First-principles data

With DFT (r2SCAN), we obtain for YMg$_{2}$Sn$_{2}$ (P4/mmm) a Fermi-level density of states g(E$_{F}$) in the presence of SOC of 0.35 per eV per atom. With DFT (r2SCAN), we obtain for HfTiRuRh (P4mm) a mean Bader basin volume V$_{Bader}$ of Hf of 12.8 Å^3, a mean Bader basin volume V$_{Bader}$ of Ti of 9.6 Å^3, a mean Bader basin volume V$_{Bader}$ of Ru of 20.5 Å^3 and a mean Bader basin volume V$_{Bader}$ of Rh of 20.3 Å^3. Calculations on Hg$_{3}$HfTe$_{2}$F$_{6}$ (P-3m1) with r2SCAN+rVV10 shifted to the HSE06 gap yield a refractive index n (λ → ∞) of 2.29, an electronic contribution to the dielectric constant of 5.25, a n at 589 nm of 2.47, a birefringence Δn at long wavelengths of 0.117, a Δn(589 nm) of 0.142 and an Abbe coefficient of 9.2. With r2SCAN+rVV10 shifted to the HSE06 gap, we obtain for Rb$_{2}$Pu$_{2}$TiSe$_{6}$ (C2/m) a calculated E$_{onset}$ − E$_{g}$ of 0.31 eV, a direct absorption onset at α = 10 μm⁻¹ of 1.44 eV, a direct contribution to the absorption coefficient at 589 nm of 17 per μm and an ideal solar cell efficiency for a 0.5 μm thick absorber with direct absorption only of 22.4 %. Calculations on FrBe$_{2}$(BO$_{3}$)F$_{2}$ (R32) with r2SCAN shifted to the HSE06 gap yield a direct absorption onset at α = 1 μm⁻¹ of 8.02 eV, a calculated E$_{onset}$ − E$_{g}$ of 0.74 eV, a direct absorption onset at α = 10 μm⁻¹ of 9.14 eV, a direct contribution to the absorption coefficient at 589 nm of 0.00 per μm and an ideal solar cell efficiency for a 0.5 μm thick absorber with direct absorption only of 0.0 %. Calculations on MnTiS$_{4}$ (P2/m) with r2SCAN+rVV10 yield an AFM–PM transition temperature T$_{N}$ of 63 K, a mean-field estimate of the ordering temperature of 123 K, a Curie–Weiss temperature of 8.4 K, an energy width of the spin-wave spectrum of 43 meV, a spin-wave velocity v$_{sw}$ (maximum) of 8.4 km s⁻¹ and a lowest magnon velocity of 2.3 km s⁻¹. Calculations on SbP$_{4}$O$_{12}$ (P-1) with r2SCAN+SOC yield a VB spin splitting of 0.00 meV, a spin-splitting parameter α of the valence band of 0.00 eV Å, a conduction band spin-splitting energy of 0.00 meV and a spin-splitting coefficient α for conduction electrons of 0.00 eV Å. Calculations on K3BN2 (R-3c) with DFT (r2SCAN) yield a K 3p electron count per atom (filled states) of 6.0, a K 3p-band center vs. VBM (occupied states) of -13.96 eV, a B 2p electron count per atom (filled states) of 1.6, a B 2p-band center vs. VBM (occupied states) of -2.43 eV, a N 2p electron count per atom (filled states) of 4.4 and a N 2p-band center vs. VBM (occupied states) of -1.59 eV. Calculations on TlAgSeO$_{4}$ (I-4) with r2SCAN shifted to the HSE06 gap yield a n$_{o}$(589 nm) of 1.95 and a n$_{c}$(589 nm) of 2.04. Calculations on Sr4PtZr3O12 (P-1) with DFT (r2SCAN) yield a conduction-band effective mass of 0.52 m_e. With DFT (r2SCAN), we obtain for Zr$_{3}$VRu$_{4}$ (P4/mmm) a formation energy of -0.56 eV/atom. With r2SCAN+rVV10 shifted to the HSE06 gap, we obtain for RbSnPS$_{4}$ (P2$_{1}$/m) a calculated E$_{onset}$ − E$_{g}$ of 0.07 eV, a direct absorption onset at α = 10 μm⁻¹ of 3.28 eV, a direct contribution to the absorption coefficient at 589 nm of 0.00 per μm and an ideal solar cell efficiency for a 0.5 μm thick absorber with direct absorption only of 12.1 %. With DFT (r2SCAN), we obtain for Ti$_{8}$PdAg$_{3}$ (P4/mmm) an unscreened plasma frequency of 3.34 eV, an rms band velocity at the Fermi level of 3.71 ×10⁵ m/s, a product of resistivity and mean free path of 17.4 ×10⁻¹⁶ Ω m², a smallest principal plasma frequency of 3.28 eV, a maximum plasma frequency of 3.47 eV and a figure of merit ρλ along the optimal transport axis of 15.9 ×10⁻¹⁶ Ω m². Calculations on Ag$_{2}$GeF$_{6}$ (P2$_{1}$/c) with DFT (r2SCAN) yield a calculated band gap E$_{g}$ of 2.65 eV. Calculations on Ag$_{2}$Au$_{9}$Zn (P4/mmm) with DFT (r2SCAN) yield an optical reflectivity R at 450 nm of 42 %, an optical reflectivity R at 550 nm of 76 %, an optical reflectivity R at 633 nm of 90 % and an optical reflectivity R at 650 nm of 90 %. With r2SCAN+U, we obtain for La$_{2}$NiSnO$_{6}$ (P2$_{1}$/c) a modulus of the Ni atomic spin moment with SO coupling of 1.71 μ_B.